Simulation summary

According to DFT (LDA), magnesium-doped wurtzite ZnO (8.33% of cation sites) (stress-free, one quasi-random Zn44Mg4O48 cell, single domain) (remark: the same calculation in r2SCAN+rVV10 missed its lab check) has a d33 piezoelectric coefficient of 12.2 pm/V, a d31 piezoelectric coefficient of -6.1 pm/V, a d15 piezoelectric coefficient of -13.6 pm/V and a d33,f (clamped film, along c) of 5.79 pm/V.
According to DFT (LDA), Be-substituted wurtzite AlN, 6.25% on cation sites, with 2.08% of N sites vacant to compensate (stress-free, one quasi-random Al45Be3N47 cell, single domain) (remark: the same calculation in r2SCAN+rVV10 missed its lab check) has a d33 piezoelectric coefficient of 6.6 pm/V, a d31 piezoelectric coefficient of -2.6 pm/V, a d15 piezoelectric coefficient of -3.0 pm/V and a d33,f (clamped film, along c) of 4.89 pm/V.